First-principles data

* V_N near the Si₂N₂O/Si(001) interface, at a depth of 0.2 Å in the Si from interface 1: r2SCAN meta-GGA (remark: one site in one model; the same calculation in HSE06 missed its lab check) transition level above valence band of Si (0/-1) 0.53 eV
* interstitial O near the interface of SiO2 on Si(111), 6.2 Å into the amorphous SiO2 from interface 1, bonded to 2 Si at charge 0, bonded to 2 Si at charge -2: TASK (remark: one site in one model; one charge is only metastable; includes a wider rearrangement of the stack; the defect moves or rebonds away from this site; not converged with the cell's size; its depth differs with its charge; the same calculation in HSE06 missed its lab check) transition level above valence band of Si (0/-2) -0.02 eV
* N dangling bond (backed by two Si) near the interface of Si₃N₄ on Si(001), at a depth of 0.6 Å in the Si from interface 1: r2SCAN meta-GGA (remark: one site in one model; one charge is only metastable; the same calculation in HSE06 failed its lab check) transition level above valence band of Si (+1/0) -0.67 eV
* V_O+H near the interface of the HfO₂/SiO₂/Si(001) stack (model 2), 2.6 Å into the amorphous SiO₂ from interface 1, the upper (001) face of silicon against SiO₂: r2SCAN meta-GGA (remark: one site in one model; one charge is only metastable; the same calculation in HSE06 missed its lab check) transition level above valence band of Si (+1/0) -0.01 eV
* Pt occupying a lattice site of Si with additional H near the interface between a film of Si₄O₅N₂ and its Si(001) substrate, at a depth of 3.4 Å in the Si from interface 1: TASK (remark: one site in one model; not checked against measurements) transition level above valence band of Si (+1/0) 0.04 eV, transition level above valence band of Si (0/-1) 0.41 eV
* Si on Hf's site near the interface of Hf0.5Zr0.5O2/SiO2 on Si(001), 0.8 Å into the amorphous SiO2 from interface 2, the first interface of SiO2 with Hf0.5Zr0.5O2, at a site bonded to 5 O: HSE06 hybrid DFT (remark: one site in one model; one charge is only metastable; includes a wider rearrangement of the stack; not converged with the cell's size; this method missed its lab check) transition level above valence band of Si (0/-1) 2.52 eV, transition level below conduction band of Si (0/-1) -1.40 eV, transition level above valence band of amorphous SiO2 (0/-1) 6.06 eV, transition level below conduction band of amorphous SiO2 (0/-1) 1.41 eV, transition level above valence band of amorphous Hf0.5Zr0.5O2 (0/-1) 5.63 eV, transition level below conduction band of amorphous Hf0.5Zr0.5O2 (0/-1) -0.32 eV
* B_Si near the HfO₂/Si(001) interface, 0.0 Å into the amorphous HfO₂ from interface 1, the upper (001) face of silicon against HfO₂: r2SCAN meta-GGA (remark: one site in one model; a metastable level in HSE06; the same calculation in HSE06 missed its lab check) transition level above valence band of Si (0/-1) 0.23 eV